Simulation summary

Formula; Theory; Remark; Thermochemical onset at 0 K [eV]
dissociative attachment process e + CoF4 → F⁻ + CoF3 in the gas phase; r2SCAN-D4//ωB97X-D3(BJ); not checked against measurements; -0.75